formula  case  theory  remark  surface stress f along the 7.17 Å cell axis (f > 0 for tension) [N/m]  transverse surface stress (90° to the 7.17 Å cell axis, tensile > 0) [N/m]  magnitude of the surface shear stress along the 7.17 Å cell edge [N/m]
a free-standing (111) film of 8 cation layers cut from polar orthorhombic (Pca21) ZrO2  polar axis c, with 1 × (OH⁻ added on the positive face and H⁺ added on the negative face) per 46 Å² cell  r2SCAN+rVV10  not checked against measurements  5.16  2.78  0.13